First-principles data

Within RPBE//rev-vdW-DF2, the reaction N2O* → NO* + N* on Rh(111) precovered with 1.9 (MeCp) per nm² (1.57 nm² cell) is found to have a reverse activation barrier from the separately adsorbed products of 2.15 eV and an E_TS relative to the gas-phase reactant of 0.72 eV.
Within rev-vdW-DF2, HCOOH* → CHOH* + O* on Ru(0001) with 1.3 hfac ligands per nm² preadsorbed (1.59 nm² cell, hfac: hexafluoroacetylacetonate) (remark: this method missed its lab check on clean surfaces' barriers) is found to have a reverse activation barrier from the separately adsorbed products of 1.49 eV.
CH3OH* dissociation into CH3O* + H* on the Ir(111) surface at an acac coverage of 1.9 nm⁻² (1.61 nm² cell, acac: acetylacetonate) was studied in RPBE//rev-vdW-DF2 (remark: the barrier may be too high, as the path starts above the reactants' lowest state), where its reverse activation barrier from the separately adsorbed products equals 0.43 eV.
Within RPBE//rev-vdW-DF2, the reaction SiH3CH3* → SiH2CH3* + H* on Si-terminated Mo3Si(110) precovered with 5.9 I per nm² (1.35 nm² cell) (remark: the layer rearranges into a higher form than its reference, and a lower one may exist; getting through the layer probably has a higher barrier) is found to have a reverse activation barrier from the separately adsorbed products of 0.20 eV and an E_TS relative to the gas-phase reactant of 1.27 eV.
the reaction Si3H8* → SiH3SiHSiH3* + H* on Si-terminated TaSi2(10-12) precovered with 3.9 N(CH3)2 per nm² (1.53 nm² cell) was studied in rev-vdW-DF2 (remark: this method missed its lab check on clean surfaces' barriers; the surface itself rearranges; the layer rearranges into a higher form than its reference, and a lower one may exist; an adsorbed state may be short-lived; the saddle has no imaginary mode on a rigid slab; the saddle is mainly another motion than the bond's breaking), where its reverse activation barrier from the separately adsorbed products equals 1.41 eV.
Within optB88-vdW//rev-vdW-DF2, CH3CH2OH* → CH3CH2O* + H* on Mo(110) precovered with 10.7 O/nm² (1.12 nm² surface supercell) (remark: the same calculation in rev-vdW-DF2 missed its lab check on clean surfaces' barriers; the layer rearranges into a lower form than its reference; the layer has a lower arrangement that the search missed) is found to have a reverse activation barrier from the separately adsorbed products of 1.90 eV.
Within r²SCAN+rVV10//rev-vdW-DF2, SiH2I2* → SiH2I* + I* on Ru/Si-terminated CsCl-type RuSi(110) with 14.4 Si/nm² preadsorbed (0.97 nm² surface supercell) (remark: the same calculation in rev-vdW-DF2 missed its lab check on clean surfaces' barriers; the surface itself rearranges) is found to have a reverse activation barrier from the separately adsorbed products of 1.34 eV.
Within RPBE//rev-vdW-DF2, HCl* decomposition into Cl* + H* on aluminum/rhodium-terminated RhAl(110) with 8.9 oxygen atoms per nm² already adsorbed (1.01 nm² surface supercell) (remark: the surface itself rearranges; the saddle has no imaginary mode on a rigid slab; may include a further rebuilding of the surface) is found to have a reverse activation barrier from the separately adsorbed products of 1.25 eV.